Formula; Space group; System; Theory; Remark; Conduction band minimum below the vacuum level [eV]; experiment
C12H8Hg2I4N6 (11-1) surface; P-1; H (out of CH3) termination above CH2 (out of CH3), 2 C, CN, CH, NI (out of HgNI), C, N, N, C, HgN (out of HgNI) and I, from the bulk band edges; HSE; -; 4.32; -
Cu3VTe2Se2; Cmm2; (010) surface, ending in half a plane of Cu over Se, from the bulk band edges; r²SCAN; -; 3.66; -
SnS (tin monosulfide); Cmcm; (001) surface plane, half a plane of SnS termination above SnS, from the bulk band edges; HSE; -; 4.11; SnS (Pnma): electron affinity = 3.65 eV (single crystal, 300 K, XPS and IPES)
MgIn2SnAs4; I-42m; (110) surface, ending in In2As2 over MgSnAs2, from the bulk band edges; HSE; -; 4.56; -
Ba2GdCl7; P21/c; (102) surface, ending in 2 Cl over Cl, from the bulk band edges; r2SCAN+rVV10; -; 3.82; -
Sr2Bi2O5 (100) surface; Pnma; O termination above Bi, from the bulk band edges; r²SCAN; -; 2.53; -
Cd8Te7Se (210) surface; F-43m; half a plane of Te termination above Cd, from the bulk band edges; HSE; -; 4.83; -
SnGe3Te4 (100) surface; Pmn21; Ge2Te2 termination above SnGeTe2, from the bulk band edges; r2SCAN+rVV10; -; 3.93; -
brannerite-type CuV2O6; C2/m; (110) surface, ending in O over O and V, from the bulk band edges; HSE; -; 5.10; -
SrCa3Te4 (010) surface; Cmmm; SrCaTe2 termination above Ca2Te2, from the bulk band edges; HSE; -; 2.43; -
ceria (CeO2); Fm-3m; (110) surface, ending in half a plane of CeO2 over CeO2, from the bulk band edges; HSE; -; 3.02; CeO2 (Fm-3m): electron affinity = 4 eV (from conduction band minimum versus vacuum)
C12H8Ca2O6 (001) surface; P21/c; H2O (out of C2H2O) termination above CaC2H, C, 2 C (out of C2H2O) and CO2, from the bulk band edges; HSE; -; 2.66; -
Cd2SeS (001) surface; I-42d; half a plane of Cd termination above SeS, from the bulk band edges; r2SCAN+rVV10; -; 4.51; -
Ag5(PO4)Se (101) surface; P4/nmm; 2 O termination above O, from the bulk band edges; HSE; -; 4.76; -
Mg2SnGeP4; I-4; (110) surface, ending in P over MgSn, from the bulk band edges; r²SCAN; -; 3.65; -
In3GaSb4 (210) surface; P-43m; Sb termination above 2 In, from the bulk band edges; HSE; -; 4.02; -
AgAlTeSe (010) surface; Cc; AlSe termination above AgTe, from the bulk band edges; HSE; -; 3.82; -
Sr2ZnBiP (001) surface; P21/m; Sr termination above Bi, from the bulk band edges; r2SCAN+rVV10; -; 1.77; -
Cu3VSeS3; R3m; (02-21) surface, ending in V over 2 S, from the bulk band edges; r²SCAN; -; 3.28; -
wadsleyite (magnesium orthosilicate); Imma; (001) surface plane, half a plane of Mg4O4 termination above 2 O, from the bulk band edges; r²SCAN; -; 1.75; -
Ge4Se3S (110) surface; Pmn21; Se termination above Ge, from the bulk band edges; HSE; -; 3.74; -
Ag4Bi2O5 (101) surface; Pnna; BiO termination above O, from the bulk band edges; HSE; -; 2.75; -
2H-molybdenum disulfide (0001) surface; -; S termination above Mo, from the bulk band edges; r2SCAN+rVV10; -; 4.45; MoS2 (P63/mmc): electron affinity = 4 eV
spinel MnFe2O4; Fd-3m; (100) surface, ending in half a plane of Mn over 2 O, from the bulk band edges; r2SCAN+U; -; 3.99; -
RbNa2NiO2 (100) surface; I4/mmm; RbNa2NiO2 termination above RbNa2NiO2, from the bulk band edges; HSE; -; 0.40; -
K2BeF4 (potassium tetrafluoroberyllate); Pnma; (010) surface plane, F termination above K2BeF2, from the bulk band edges; r²SCAN; -; 0.24; -
olivine-type Ca2SiSe4 (110) surface; -; Se termination above Se, from the bulk band edges; HSE; -; 3.44; -
La4Cu6MnS10; P-1; (01-1) surface, ending in Cu over S, from the bulk band edges; HSE; -; 2.79; -
Sr3AsN (100) surface; Pnma; 2 Sr termination above As, from the bulk band edges; HSE; The ionisation energy lies outside the usual range, so it may be wrong; 0.28; -
Ca2Si5N8 (110) surface; Cc; N (out of SiN2) termination above Si, from the bulk band edges; r²SCAN; -; 1.65; -
BaBi2Se4 (001) surface; Cmcm; Se termination above Bi, from the bulk band edges; r2SCAN+rVV10; -; 4.75; -
Ag2SiTe3 (11-1) surface; Cc; Ag termination above Ag and Te, from the bulk band edges; r2SCAN+rVV10; -; 4.50; -